{"formula": "rhombohedral Ru2Y2I", "sg": "#166", "xc": "r²SCAN", "mean atomic volume [Å^3/atom]": 26.3}
{"formula": "orthorhombic BaNaGe2", "sg": "#62", "xc": "r2SCAN+rVV10", "current spin polarization P (majority minus minority) [%]": 0.0, "Fermi velocity (RMS average) [10⁵ m/s]": 2.78, "lowest plasma frequency ωp along any direction [eV]": 0.87, "product of bulk resistivity and electron mean free path [10⁻¹⁶ Ω m²]": 34.1, "product of bulk resistivity and mean free path along the most favourable axis [10⁻¹⁶ Ω m²]": 16.8, "ρ × λ (worst-case axis) [10⁻¹⁶ Ω m²]": 161.0}
{"formula": "orthorhombic Cs2GeI4", "sg": "#63", "xc": "GGA-PBE", "remark": "or more", "largest principal value of the conduction-band effective mass tensor [mₑ]": 50, "maximum eigenvalue of the hole effective-mass tensor [mₑ]": 50}
{"formula": "ThIn", "sg": "Pbcm", "xc": "r²SCAN", "mean atomic volume [Å^3/atom]": 28.6}